## wurtzite GaN [#186], B(Ga)–N(i) center, charge +3, Cs symmetry, local vibrational mode: the 5th highest of 13, mostly of atoms other than the defect's N and B
r²SCAN results
fractional contribution to the kinetic energy of the mode from one nitrogen atom located 1.45 Å from the defect boron: 0.29
fractional contribution to the kinetic energy of the mode from one nitrogen atom located 1.46 Å from the defect boron: 0.29
kinetic energy distribution (KED) fraction of the mode for N at 1.32 Å from the defect N (higher-share atom of 2): 0.17
mode KE fraction on an N neighbour at 1.32 Å from the defect N (lower value of 2 such neighbours): 0.16
fraction of the mode's kinetic energy localized on the defect's N atom: 0.06